| compound | space group | theory | result |
|---|---|---|---|
| orthorhombic VWNi6 | Pmm2, orthorhombic | DFT (r2SCAN) | elastic constant C44 99.4 GPa; elastic constant C55 82.5 GPa; elastic constant C66 61.0 GPa |
| triclinic C12H11BrN2O2S | P-1, triclinic | r2SCAN+rVV10 | 2p orbital population per N atom (occupied states) 3.5; band center ε_2p − E_VBM of occupied N states -6.64 eV; 3p orbital population per S atom (occupied states) 3.6; band center ε_3p − E_VBM of occupied S states -3.84 eV; 4p orbital population per Br atom (occupied states) 5.7; band center ε_4p − E_VBM of occupied Br states -0.81 eV |
| La3In | I4/mmm | DFT (r2SCAN) | average Bader charge of La 0.53 e; average Bader charge of In -1.60 e |
| hexagonal Pd2InGa | P6_3/mmc, hexagonal | DFT (r2SCAN) | 4s orbital population per Ga atom (occupied states) 1.2; mean energy of the filled gallium 4s states measured from the Fermi level -6.51 eV; 4p orbital population per Ga atom (occupied states) 1.9; mean energy of the filled gallium 4p states measured from the Fermi level -3.92 eV |
| orthorhombic NaLiMgF4 | Imma, orthorhombic | DFT (r2SCAN) | electron effective mass along b 0.64 mₑ; electron effective mass along a 0.64 mₑ; electron mass parallel to the c-axis 0.65 mₑ |
| Sc3Se4 | R-3m | r2SCAN+rVV10 | 400–700 nm absorption cross section per volume of a sphere in water in the small-particle limit 6.0 μm²/μm³; 700–1350 nm absorption cross section per volume of a sphere in water in the small-particle limit 9.2 μm²/μm³ |
| BiTiS2 | P3m1 | r2SCAN+rVV10 | optical dielectric constant (real part, 633 nm) -1.6; imaginary part of the dielectric function at 633 nm 9.6 |
| monoclinic protactinium(V) chloride (PaCl5) | C2/c, monoclinic | hybrid DFT (HSE06) | calculated band gap 3.83 eV |
| orthorhombic Sr3Ir2In3 | Cmcm, orthorhombic | DFT (r2SCAN) | L* (CIELAB colour) 77; CIE 1976 a* coordinate -3; CIE b* 2; C* value in CIELAB color space 4 |
| monoclinic manganese metastannate (MnSnO3) | C2/c, monoclinic | r2SCAN+U | electron DOS mass mde 0.33 mₑ; effective density of states for electrons at T = 300 K 4.8e+18 per cm³; gap to the next-higher conduction band in the same spin channel 2.56 eV; effective hole mass 4.1 mₑ; density-of-states mass md* for holes 7.2 mₑ; valence band effective density of states Nv at 300 K 4.8e+20 per cm³ |
| LiHCO3 | P-1 | r2SCAN+rVV10 | electron effective mass m* (in-plane) 2.2 mₑ; electron DOS mass mde 4.9 mₑ; effective density of states for electrons at T = 300 K 2.7e+20 per cm³; gap to the next-higher conduction band 0.49 eV; effective hole mass 3.4 mₑ; effective mass of holes within the layers 4.5 mₑ |
| orthorhombic Y6InS4 | Cmcm, orthorhombic | DFT (r2SCAN) | 400–700 nm absorption cross section per volume of a sphere in water in the small-particle limit 33 μm²/μm³; 700–1350 nm absorption cross section per volume of a sphere in water in the small-particle limit 7.7 μm²/μm³ |
| tetragonal Cu2FeInSe4 | I-42m, tetragonal | DFT (r2SCAN) | conduction-band effective mass 1.80 mₑ |
| trigonal Sr3CaRe2N6 | P-3m1, trigonal | DFT (r2SCAN) | mn* parallel to the (001) plane 1.5 mₑ; electron mass parallel to the c-axis 1.6 mₑ |
| tetragonal AcAg2Ge2 | I4/mmm, tetragonal | DFT (r2SCAN) | 4s orbital population per Ge atom (occupied states) 1.4; mean energy of the filled germanium 4s states measured from the Fermi level -8.79 eV; 4p orbital population per Ge atom (occupied states) 3.1; mean energy of the filled germanium 4p states measured from the Fermi level -2.98 eV |
| orthorhombic LaNiIn4 | Pmma, orthorhombic | DFT (r2SCAN) | 5d orbital population per La atom (occupied states) 2.2; mean energy of the filled lanthanum 5d states measured from the Fermi level -2.32 eV; 4f orbital population per La atom (occupied states) 0.2; mean energy of the filled lanthanum 4f states measured from the Fermi level -1.40 eV; 3d orbital population per Ni atom (occupied states) 8.9; mean energy of the filled nickel 3d states measured from the Fermi level -2.07 eV |
| Cs2KGdI6 | Fm-3m | r2SCAN+rVV10 | average Bader charge of Cs 0.89 e; average Bader charge of K 0.80 e; average Bader charge of Gd 1.88 e; average Bader charge of I -0.74 e |
| tetragonal ZrMnNiSi2 | I-4m2, tetragonal | DFT (r2SCAN) | interband part of Im ε(ω) at a photon energy of 3 eV 14; interband part of Im ε(ω) at a photon energy of 5 eV 9.9 |
| Pd3Pt4Al | I4/mmm | DFT (r2SCAN) | Js 0.054 T; degree of spin polarisation at the Fermi energy 7 % |
| ZnWF6 | R-3 | r2SCAN+U | Js 0.22 T |
| orthorhombic K2Cu(SO4)Cl2 | Pnma, orthorhombic | DFT (r2SCAN) | first-neighbor distance r(S–O) 1.46 Å; first-neighbor distance r(Cu–O) 2.01 Å; first-neighbor distance r(Cu–Cl) 2.23 Å; first-neighbor distance r(K–O) 2.72 Å |
| KGaHfCl6 | P-31c | r2SCAN+rVV10 | E_form -1.90 eV per atom |
| tetragonal Ra3Ti2S7 | I4/mmm, tetragonal | r2SCAN+rVV10 | E above hull 42 meV per atom; E_coh 5.03 eV per atom; ρ 5.55 g/cc; SOC-corrected formation energy -1.997 eV per atom |
| monoclinic LiSr2TcN4 | P2_1/m, monoclinic | DFT (r2SCAN) | b-axis hole effective mass 0.91 mₑ; hole mass 19° off the ab-plane normal 4.2 mₑ; valence-band hole effective mass at an angle of 19° to a 7.5 mₑ |